DFT results

formula; symmetry; case; theory; result
LuAP (LuAlO3); -; (001) surface plane, 10.2 Å thick film; DFT (r2SCAN); "mean nearest-neighbour distance 1.941 Å; film thickness (nucleus to nucleus) 9.379 Å; shortest nearest-neighbor distance 1.828 Å"
Zr2ZnAl; -; (100) surface slab, film thickness ca. 11 Å, Miller indices {110} in the underlying tetragonal lattice, In substitution at the outermost Al positions; DFT (PBEsol); "mean nearest-neighbour distance 2.886 Å; out-of-plane distance between the outermost atoms 8.939 Å; shortest interatomic distance between a substituted site and the remainder of the film 3.012 Å"
Ta3Al2C; P4132; (001) surface, 5.3 Å film; DFT (r2SCAN); "mean nearest-neighbour distance 2.277 Å; film thickness (nucleus to nucleus) 4.460 Å; shortest nearest-neighbor distance 2.006 Å"
SrIn2SnO6; -; (11-20) surface slab, approximately 11 Å thick, indexed in the ordered unit cell, with Se on the outermost O sites; DFT (PBEsol); "mean nearest-neighbour distance 2.167 Å; out-of-plane distance between the outermost atoms 12.10 Å; shortest interatomic distance between a substituted site and the remainder of the film 2.533 Å"
BaAu3Ge; I4mm; (100) surface plane, 7.1 Å thick film; DFT (r2SCAN); "mean nearest-neighbour distance 2.699 Å; film thickness (nucleus to nucleus) 4.944 Å; shortest nearest-neighbor distance 2.473 Å"
TiTaMo2; P4mm; (110) surface plane, 11.1 Å thick film; DFT (r2SCAN); "mean nearest-neighbour distance 2.668 Å; film thickness (nucleus to nucleus) 8.780 Å; shortest nearest-neighbor distance 2.594 Å"
Ta4InSe4S4; F-43m; (001) surface plane, 10.4 Å thick film; DFT (r2SCAN); "mean nearest-neighbour distance 2.459 Å; film thickness (nucleus to nucleus) 8.446 Å; shortest nearest-neighbor distance 2.326 Å"
LaTaN2O; Pbcm; (010) surface, 5.6 Å film; hybrid DFT (HSE06); "mean nearest-neighbour distance 2.032 Å; film thickness (nucleus to nucleus) 4.965 Å; shortest nearest-neighbor distance 1.863 Å"